Calculated properties

Formula  Symmetry  Case  Functional  Remark  Result
Sr2RuNbO6  P4/mmm  -  r²SCAN  doubtful  spin polarisation near the Fermi level -77.02 %
YVSe4  P-6m2  on the lattice of BiVSe4  PBE+D3(BJ)  -  spin polarisation near the Fermi level 4.94 %; largest spin moment on one atom 0.997 μB
Bi2RuFeO6  R3  -2% biaxial strain in the (0001) plane  PBEsol  -  spin polarisation near the Fermi level 27.28 %; largest spin moment on one atom 3.593 μB; energy relative to the unstrained cell 6.845 meV/atom; mean in-plane stress, positive in tension -4.338 GPa
La₂MoN₂O₂  P-6m2, hexagonal  -  LAK  doubtful  spin polarisation near the Fermi level 13.56 %
LiCr₂O₄  Fd-3m, cubic  at the lattice parameters of LiMo₂O₄  LDA  doubtful  spin polarisation near the Fermi level 98.08 %
Zn2MnSi  Fm-3m  at 12 GPa  LDA  -  spin polarisation near the Fermi level -63.11 %; largest spin moment on one atom 2.360 μB
brucite-type H₂CoO₂  -  (0001) plane strained biaxially by +1.6%, remaining dimensions unchanged  rev-vdW-DF2  -  spin polarisation near the Fermi level -99.91 %; largest spin moment on one atom 2.615 μB; energy relative to the unstrained cell 2.336 meV/atom; mean in-plane stress, positive in tension 2.895 GPa
ZnNi₂O₄ spinel  -  (111) biaxial strain, ε = +2.4%  PBE  doubtful: the average over energy may be far from the value at the Fermi level itself, and can even change the other way  spin polarisation near the Fermi level 87.07 %